Simulation summary

hexagonal Bi₂Re₃S₃ (space group P6̄2m, No. 189) | PET-OMAD-S (machine-learned potential) | E_f: 0.48 eV/atom
2H-GeC | DFT-PBE | computed band gap: 2.35 eV